DFT results

formula, space group, case, functional, DOS within ~0.4 eV of EF [states/eV per atom]
Ti2TaGe6, C222, "Ga_Ge (next to 5 Ge, 1 Ta and 4 Ti), 1 in 24", optB88-vdW, 0.389
La5Co2Ge, Fmmm, "neutral Ge vacancy, 32-atom cell", HSE06, 0.740
YScAgIn, F-43m, "neutral Ag_In, 32-atom cell", HSEsol, 0.525
La2Ni2GeAs, P-6m2, -, r2SCAN-L, 0.695